Lu2HfN3 [P-3m1] was studied in HSE06 hybrid DFT, where its mean atomic volume equals 13 Å³/atom.
Within PET-OMAD-S+D3(BJ) (machine-learned potential), tetragonal ordered Cs0.5K0.5CaAs [P4mm] is found to have a formation energy per atom of -0.9 eV/atom.